| Crystal | Symmetry | Case | Method | Remark | Result |
|---|---|---|---|---|---|
| layered hexagonal (held flat) Ga0.75Sc0.25N with Gd on 12.5% of the cation sites | - | stress-free, one quasi-random Ga30Sc12Gd6N48 cell | HSE06 on r2SCAN+rVV10 geometries | this method missed its lab check; 4f levels left out | calculated band gap (counting any defect levels) 2.45 eV |
| HF-adsorbed α-quartz SiO2(0001) (3.5 molecules/nm², initially bare with Si–O–Si termination) | - | removal of one surface atom as H2O(g), cell area 1.44 nm² | rev-vdW-DF2//r2SCAN+rVV10 | not checked against measurements; a rebuilt layer, which a real surface needn't reach; an upper bound | removal energy (at the easiest site found, with any ligands taken from the surface) 1.45 eV |
| amorphous In-Ga-Zn-O (In:Ga:Zn = 1:3:2) | - | Ga atom (bonded to 4 O at 1.87 to 1.96 Å), non-defective cell, melt-quench realization 2 | HSE06 on r2SCAN geometries | such values missed their lab check; a learned potential made the glass; the sign means little, as η is near 1 | quadrupole coupling C_Q of ⁷¹Ga -16.7 MHz |
| hydrogenated amorphous silicon nitride (a-SiN:H, 20 at.% H, Si44N62H26 supercell) | - | reaction Si-H + NH3 → Si-NH2 + H2 of one molecule with one Si-H bond, cleavage of one 1.49 Å bond chosen for a low-lying product, between an attacked Si bonded to 1 H and 3 N and a leaving H bonded to 1 Si | r2SCAN+rVV10 | the glass is a bond-switching model | zero-point correction to the energy of the molecule beside the bond before it reacts (relative to the free gas and the empty glass) 0.05 eV; zero-point correction to the transition-state energy (relative to the free gas and the empty glass) -0.04 eV |
| gas-phase dissociative ionization e⁻ + SnH(OMe)3 → Sn(OMe)3⁺ + H + 2 e⁻ | - | - | r2SCAN-D4//ωB97X-D3(BJ) | not checked against measurements | thermochemical threshold energy at 0 K 10.43 eV |
| reaction Ru(dmpd)2* → Ru(dmpd)* + dmpd* on Ru(0001) | - | dmpd: 2,4-dimethylpentadienyl | r2SCAN+rVV10//rev-vdW-DF2 | this method puts whole depositions too far uphill | reaction energy (each species adsorbed separately) -3.75 eV |
| gas-phase dissociation SeCl(OMe) → SeCl + OCH3 | - | - | r2SCAN-D4//ωB97X-D3(BJ) | not checked against measurements | bond dissociation energy at 0 K 2.17 eV |
| clean TiN(100) | - | reaction RuO4 → RuO3* + O* at a full inhibitor layer of N,N-dimethylaniline (bound by PhNMe2 → C8H10N* + ½ H2; 2.2 per nm²), supercell area of 1.78 nm² | rev-vdW-DF2//r2SCAN+rVV10 | not checked against measurements; an unconfirmed saddle; its electronic state is in doubt | transition-state energy (relative to the separated reactants) -4.30 eV; shift of the transition-state energy by the inhibitor (inhibited less uninhibited surface, each at its best site) 1.32 eV |
| glassy InGaZnO4 | - | O atom (bonded to 2 In and 1 Ga; 3.86 Å from the defect) at interstitial H (charge +1; as a hydroxyl; nearest metals In at 2.3 Å, Ga at 2.4 Å, In at 2.5 Å, Ga at 2.6 Å and Ga at 2.9 Å) | HSE06 on r2SCAN geometries | such values missed their lab check; a learned potential made the glass | quadrupole coupling C_Q of ¹⁷O 5.27 MHz |
| surface reaction CH3CH* + O* ⟶ CH2CH* + OH* on the Co(0001) slab | - | - | optB88-vdW//rev-vdW-DF2 | the same calculation in rev-vdW-DF2 missed its lab check | activation barrier from the separately adsorbed reactants 1.28 eV |
| W2B | I4/mcm | - | optB88-vdW//rev-vdW-DF2 | not checked against measurements | harmonic free energy of formation at 200 °C -0.241 eV/atom; harmonic free energy of formation at 300 °C -0.244 eV/atom; harmonic free energy of formation at 400 °C -0.247 eV/atom |
| gaseous SnH(OH)3⁻ | - | doublet, anion of: hydridotrihydroxotin | ωB97X-D3(BJ) | - | Hirshfeld charge on the Sn atom 0.24 e; Hirshfeld charge on the lone H on the central Sn -0.15 e; least positive Hirshfeld charge on one hydroxo ligand -0.39 e; most positive Hirshfeld charge on one hydroxo ligand -0.35 e; Hirshfeld spin population on the Sn atom 0.57; Hirshfeld spin population on the lone H on the central Sn 0.21 |